DFT results

1. amorphous Al2O3 with 7.2 OH per nm², surface O atom (bonded to 2 Al, and to Ti of the adsorbate; 1.7 Å below the adsorbate-free surface's top heavy atom) beside intact adsorbed TiI4, coverage 0.90 per nm²: r2SCAN ΔSCF on r2SCAN+rVV10 geometries (remark: its lab check passed, but had no case like this; one small patch, and a learned potential made the glass; the surface is metastable, as it has a lower form; partly dissociated, with a bond stretched by over 18%; a bond of the surface opens) binding energy E$_b$ of the oxygen 1s level with respect to the vacuum level of the surface without adsorbates (calibrated to one measured line) 535.47 eV, O 1s chemical shift referenced to the substrate's own O 1s line -0.56 eV, initial-state O 1s chemical shift referenced to the substrate signal 0.32 eV, O 1s core-level shift from the substrate line (final-state part only) -0.88 eV
2. hydroxylated m-HfO$_2$($\bar{1}$11) with terminal and bridging OH coverages of 2.3 and 2.3 nm⁻², surface O atom (bonded to Hf, and to Si of the adsorbate; accepting an H bond from O; level with the adsorbate-free surface's top heavy atom) beside the adsorbed product of the step O-H* + SiPh(OMe)3 → O-SiPh(OMe)2* + MeOH, coverage 0.76 per nm²: PBEsol ΔSCF on r2SCAN+rVV10 geometries (remark: its lab check passed, but had no case like this; the product may have lower forms) binding energy E$_b$ of the oxygen 1s level with respect to the vacuum level of the surface without adsorbates (calibrated to one measured line) 535.29 eV, O 1s chemical shift referenced to the substrate's own O 1s line -0.06 eV